Simulation summary

crystal & symmetry & system & method & result \\
\hline
Nb6ZnBi2 & P-62m & on the lattice of Zr6ZnBi2 & PBEsol & computed VBM–CBM gap 0.00 eV \\
Sr2MgO2I2 & C2/m & - & HSE06 & V/N 25.3 Å³ per atom \\
Nb2CoNiSi2 & R-3m & - & HSE06 & V/N 15.1 Å³ per atom \\
Pt6CuSb & I4/mmm & - & MACE-MPA-0 (machine-learned potential) & V/N 15.8 Å³ per atom \\